Calculated properties

| crystal | space group | case | method | remark | result |
|---|---|---|---|---|---|
| hexagonal ordered Ta$_{0.5}$Nb$_{0.5}$N | P-6m2 | ε$_{biax}$ = +1.5% in the (0001) plane | PET-MAD-S 1.6 (machine-learned potential) | - | energy relative to the unstrained cell 9.100 meV/atom; mean in-plane stress, positive in tension 8.818 GPa |
| trigonal palladium tungsten telluride PdWTe$_4$ | P-3m1 | - | DFT (LDA) | - | volume 25.0 Å³ per atom |
| rhombohedral indium aluminum magnesium oxide InAlMgO$_4$ | R3m | - | DFT-PBE | - | calculated band gap 2.48 eV |
| In2GaNSb2 | Imm2 | - | PET-OMat-S (machine-learned potential) | doubtful: it relaxed to a cell whose proportions differ from the given one's by over 8% | formation energy 0.08 eV per atom |
| monoclinic hafnium tantalum silicide HfTa$_3$Si$_4$ | Pm | - | rev-vdW-DF2 | - | formation energy -0.47 eV per atom |
| AlTaO4 | C2/m | -1.5% uniaxial strain along [010] | HSE06@PBE | - | calculated smallest direct gap 6.443 eV |
| tetragonal ordered Ge$_{0.5}$Si$_{0.5}$O$_2$ | I4$_1$md | ε$_{biax}$ = -1% in the (001) plane | CHGNet 0.3.0 (machine-learned potential) | - | energy relative to the unstrained cell 2.178 meV/atom; mean in-plane stress, positive in tension -4.027 GPa |
| LaScTa2O8 | P2 | - | DFT-PBE | doubtful | hole mass (harmonic mean over directions) 5.372 m_e |